Calculated properties

[r²SCAN on HSE06 geometries] w-aluminium nitride, complex formed by a zinc-on-aluminum substitution and an aluminum-site vacancy, charge -1, spin 3/2, about Cs symmetry, nucleus: N with 2 Al at 1.83 to 1.84 Å and 1 Zn at 1.97 Å, with the most spin: quadrupole coupling eQVzz/h of ¹⁴N = 5.00 MHz, net spin on the atom (in its Voronoi cell) = 0.770 electrons
[r²SCAN on HSE06 geometries] BN [F-43m], C on N's site next to a vacancy of B, charge -1, spin 1/2, about Cs symmetry, nucleus: N with 3 B at 1.48 to 1.50 Å, 2.76 Å from the atom with the most spin: quadrupole coupling eQVzz/h of ¹⁴N = -2.30 MHz, net spin on the atom (in its Voronoi cell) = -0.051 electrons
[r²SCAN on HSE06 geometries] wurtzite gallium mononitride, complex formed by an iron-on-gallium substitution and a lithium-on-gallium substitution, charge -1, spin 3, about Cs symmetry, nucleus: N with 1 Fe at 1.88 Å, 2 Ga at 1.90 Å and 1 Li at 2.00 Å, 1.88 Å from the atom with the most spin (remark: a state with opposed spins is lower; not HSE06's ground state): quadrupole coupling eQVzz/h of ¹⁴N = -1.39 MHz, net spin on the atom (in its Voronoi cell) = 0.297 electrons